Simulation summary

Crystal, Theory, ΔV on dopant incorporation [Å³], Energy remaining after the dopant is removed [eV], Unsigned residual change in volume following dopant removal [Å³]
"B substituting for Si in atomic layer 1 (site 1, coordinated by 1 Ti, 1 Ge and 3 Si) in sample 18 of an amorphous Ti₀.₅₀(Si,Ge)0.50 contact on Si₀.₅Ge₀.₅", r²SCAN, -8.22, 0.0011, 0.28
"Al at film void site 1 (neighbors Ti ×1, Ge ×2, Si ×1) in a-Ti₀.₅₀(Si,Ge)0.50/Si₀.₅Ge₀.₅ contact stack sample #11", r²SCAN, 0.677, 0.0015, 0.32
"substitutional selenium impurity at the amorphous-Ti₀.₅₀Ge₀.₅₀-on-Ge contact (sample 1, atomic plane 2, Ge site 3, first shell of 1 Ti and 4 Ge)", r²SCAN, -5.56, 0.00055, 0.37
"Sn impurity occupying Si site 2 in the amorphous Ti₀.₅₀Si₀.₅₀ contact film on Si (sample 4, neighbouring atoms: 5 Ti and 2 Si)", r²SCAN, 9.17, 7e-05, 0.18
"silicon contacted by amorphous Ti₀.₅₀Si₀.₅₀ (wide sample 3) with the Si atom at site 6 of plane 2 (first neighbours: 2 Ti, 4 Si) replaced by Ga", r²SCAN, 5.39, 0.0015, 0.063
"B-on-Si defect in atomic layer 5 (site 4, next to 4 Si atoms) of the Si/amorphous Ti₀.₃₃Si₀.₆₇ junction, sample 4", r²SCAN, -9.28, 0.0021, 0.070
"a-Ti₀.₅₀Si₀.₅₀/Si contact sample 22 with interstitial P in the film (site 3, neighbors: 1 Ti, 6 Si)", r²SCAN, 8.35, 0.00066, 0.11
"B-on-Si defect in atomic layer 3 (site 1, next to 4 Si atoms) of the Si/amorphous Ni₀.₅₀Si₀.₅₀ junction, sample 1", r²SCAN, -9.17, -0.00019, 0.19
"Sn for Si in plane 4 (site 1, with 4 Si as neighbours) at a contact of amorphous Ni0.50Si0.50 on Si, sample 2", r²SCAN, 7.84, 0.00097, 0.043
"amorphous Ti₀.₅₀(Si,Ge)0.50 contact to Si₀.₅Ge₀.₅ with Si replaced by S at film site 7 (neighbouring atoms 7 Ti, 2 Ge and 1 Si, wide sample 3)", r²SCAN, 2.63, 0.0011, 0.065
"substitutional arsenic impurity at the amorphous-Ti₀.₅₀Si₀.₅₀-on-Si contact (sample 14, atomic plane 1, Si site 3, first shell of 4 Ti and 2 Si)", r²SCAN, 2.43, 0.00029, 0.045
"Si-site Ga at the junction of amorphous Ti₀.₅₀(Si,Ge)0.50 with Si₀.₅Ge₀.₅ (sample no. 17, layer 3, site no. 1, local environment: 3 Ge, 1 Si)", r²SCAN, -1.51, 0.00066, 0.27
"substitutional selenium impurity at the amorphous-Ti₀.₅₀Si₀.₅₀-on-Si contact (sample 3, atomic plane 2, Si site 2, first shell of 1 Ti and 4 Si)", r²SCAN, 14.2, 0.020, 0.71
"Si-site As at the junction of amorphous Ti₀.₅₀(Si,Ge)0.50 with Si₀.₅Ge₀.₅ (sample no. 9, layer 4, site no. 2, local environment: 1 Ge, 3 Si)", r²SCAN, 8.56, 0.0033, 0.81
"In_Ge at the a-Ti₀.₃₃(Si,Ge)0.67/Si₀.₅Ge₀.₅ interface (layer 1, site 3, neighbors: 2 Ti + 1 Ge + 2 Si, sample 3)", r²SCAN, 4.98, 0.00076, 0.41
"In for Si in plane 4 (site 1, with 4 Si as neighbours) at a contact of amorphous Ti0.33Si0.67 on Si, sample 2", r²SCAN, 4.65, 0.00014, 0.47